Simulation summary

Crystal  System  Theory  Remark  Result
an intermediate of the gas-phase ligand exchange TaBr5 + AlI3 → TaBr4I + AlBrI2  singlet, with both the old and the new bonds  PBE0-D3(BJ)//ωB97X-D3(BJ)  not checked against measurements  H − H(separated reactants) at 298 K -90.5 kJ mol⁻¹
bare TiN(100)  Pt atom (bonded to 4 C, and to Ti of the surface) of intact adsorbed Pt(MeCp)Me3, coverage 0.86 per nm²  PBEsol ΔSCF on r2SCAN+rVV10 geometries  not checked against measurements; partly dissociated, with a bond stretched by over 18%; less sure for a transition metal in a compound  core-level Pt 4f7/2 binding-energy shift (relative to Pt bonded to 8 C in gaseous Pt(MeCp)Me3, after adding the adsorbate-free surface's work function) -3.36 eV
amorphous Al2O3 on an amorphous SiO2 substrate  Al atom (bonded to 3 O at 1.79 to 1.88 Å and 1 Al at 2.60 Å; 1.5 Å from the defect's centre; 4.3 Å into the amorphous Al2O3 from the interface) at an O vacancy (charge -2; 4.4 Å into the amorphous Al2O3 from the interface) in a stack  r2SCAN ΔSCF on HSE06 geometries  atoms' shifts narrowly missed their lab check; one small model of the interface; includes a wider rearrangement of the stack; the frozen core made Al's shifts 12% off in test molecules  defect-induced shift in the Al 2p binding energy of the same atom -1.42 eV
the gas-phase dissociative electron attachment e⁻ + Si(NMe2)(OEt) → Si(OEt) + NMe2⁻  -  PBE0-D3(BJ)//ωB97X-D3(BJ)  not checked against measurements  thermochemical reaction threshold ΔE(0 K) 3.41 eV